Computed values

Crystal & Symmetry & Case & Theory & Remark & Result \\
\hline
zinc-blende AlP & F$\bar{4}$3m & Al$_{P}$ defect, at the allowed chemical potentials that minimize its formation energy & r2SCAN with HSE06 band edges & further charges may be stable & formation energy (E$_F$ = E$_g$/2) 3.42 eV \\
BaAgSeF & P4/nmm & V$_{Se}$ defect & HSE06 & - & trap level E$_t$ − E$_v$ (+2/+1) 0.76 eV; trap depth E$_c$ − E$_t$ (+2/+1) 1.51 eV; trap level E$_t$ − E$_v$ (+1/0) 0.80 eV; trap depth E$_c$ − E$_t$ (+1/0) 1.47 eV \\
KOH (100) surface & P2$_1$/c & terminated by H over O, from the bulk band edges & HSE06 & - & electron affinity -0.90 eV \\
Ba$_3$CaSi$_2$ & Ibam & V$_{Ca}$ defect, at the allowed chemical potentials that minimize its formation energy & r2SCAN with HSE06 band edges & further charges may be stable & E$_f$(q = +4, E$_F$ = E$_{VBM}$) 1.81 eV; E$_f$(q = +3, E$_F$ = E$_{VBM}$) 1.58 eV; E$_f$(q = +2, E$_F$ = E$_{VBM}$) 1.69 eV; E$_f$(q = +1, E$_F$ = E$_{VBM}$) 1.98 eV; E$_f$(q = -2, E$_F$ = E$_{VBM}$) 2.03 eV \\
YAlO$_3$ (110) surface & Cmcm & terminated by AlO over Y$_2$AlO$_3$ & r2SCAN & - & surface energy σ 1.29 J/m^2 \\
SrWO$_4$ & P4/nbm & La$_{Sr}$ defect & r2SCAN with HSE06 band edges & further charges may be stable & trap level E$_t$ − E$_v$ (+1/0) 4.24 eV; trap depth E$_c$ − E$_t$ (+1/0) 1.10 eV \\
rutile SnO$_2$ & P4$_2$/mnm & H$_{i}$-N$_{O}$ & HSE06 & N_O–H_i(+5) may not be converged; the host may rearrange around N_O–H_i(+5); shallow levels aren't counted & q$_{max}$ (most positive stable charge) 5 e \\
La$_2$Ni$_3$Ru (01$\bar{1}$2) surface & R$\bar{3}$m & terminated by 2 Ni over La and, on the other side, terminated by La over NiRu & r2SCAN & - & avg. surface energy γ$_s$ 1.28 J/m^2; average isotropic surface stress (positive = tensile) 2.5 N/m \\
CaCu$_4$In (100) surface & F$\bar{4}$3m & terminated by Ca over 2 Cu & r2SCAN & - & workfunction 2.42 eV \\
zinc-blende InP & F-43m & In vacancy & HSE06 & v_In can rearrange into a lower defect & magnetic moment (q = -2) 1 Bohr magnetons; magnetic moment (q = -3) 0 Bohr magnetons \\
NbP$_2$S$_8$ (001) surface & P$\bar{4}$n2 & terminated by 2 S over P & r2SCAN & - & surface energy σ 0.11 J/m^2 \\
SrNH & Pnma & V$_{H}$ defect & r2SCAN with HSE06 band edges & further charges may be stable & number of unpaired spins in charge state 0 1; number of unpaired spins in charge state -1 0.00 \\
LiTbSe$_2$ & R$\bar{3}$m & V$_{Li}$ defect & r2SCAN with HSE06 band edges & further charges may be stable; 4f levels left out & trap level E$_t$ − E$_v$ (0/-1) 0.03 eV; trap depth E$_c$ − E$_t$ (0/-1) 2.28 eV \\
KBi$_2$CuS$_4$ (100) surface & Cmc2$_1$ & terminated by half a plane of KBi$_2$CuS$_4$ over KBi$_2$CuS$_4$, from the bulk band edges & HSE06 & - & VBM depth below vacuum 4.95 eV \\
CaPt$_2$Ge$_2$ (101) surface & P4/nmm & terminated by half a plane of Ca over PtGe & r2SCAN & - & half the trace of the surface stress tensor (tensile positive) 1.1 N/m \\
Mn$_4$Al$_{13}$Si$_4$ (100) surface & F$\bar{4}$3m & terminated by Al over 5 Al, Al, 2 Si, 2 Mn and Al and, on the other side, terminated by 2 Si over 2 Mn & r2SCAN & - & avg. surface energy γ$_s$ 1.40 J/m^2; average isotropic surface stress (positive = tensile) 1.6 N/m \\
KTaS5 & P21/c & interstitial H & DD-RSH-CAM & - & trap level E$_t$ − E$_v$ (+1/-1) 1.47 eV; trap depth E$_c$ − E$_t$ (+1/-1) 1.51 eV \\
CdSnSbP (11$\bar{1}$) surface & Cc & terminated by half a plane of Sb over Cd & r2SCAN+rVV10 & - & workfunction 4.62 eV \\
Rh$_2$GeSb (010) surface & Pmc2$_1$ & terminated by Ge over Rh and, on the other side, terminated by Sb over Rh & r2SCAN & - & avg. surface energy γ$_s$ 1.45 J/m^2; average isotropic surface stress (positive = tensile) -0.2 N/m \\
Na$_2$LuMoO$_4$(PO$_4$) & Ibca & O$_{i}$ defect & r2SCAN with HSE06 band edges & - & ZPL position for hole capture by a center of charge -1 3.29 eV; relaxation energy for hole capture in charge state -1 2.56 eV \\
Mg2HgCdSe4 & I-42m & Cd vacancy, in the growth that favours it most & r2SCAN+rVV10 with HSE06 band edges & further charges may be stable & E$_f$(q = +4, E$_F$ = E$_{VBM}$) 1.63 eV; E$_f$(q = +3, E$_F$ = E$_{VBM}$) 1.30 eV; E$_f$(q = +2, E$_F$ = E$_{VBM}$) 1.23 eV; E$_f$(q = 0, E$_F$ = E$_{VBM}$) 2.19 eV; E$_f$(q = -1, E$_F$ = E$_{VBM}$) 2.85 eV; E$_f$(q = -2, E$_F$ = E$_{VBM}$) 4.01 eV \\
HgBeSe2 & I-42d & - & r2SCAN & - & ΔE$_f$ -0.57 eV/atom \\
BiGaF6 & R-3 & - & r2SCAN & - & ΔE$_f$ -2.72 eV/atom \\
CuAu-ordered Ga$_2$AsP & - & V$_{As}$ defect & DD-RSH-CAM & - & trap level E$_t$ − E$_v$ (+1/-1) 0.81 eV; trap depth E$_c$ − E$_t$ (+1/-1) 1.09 eV \\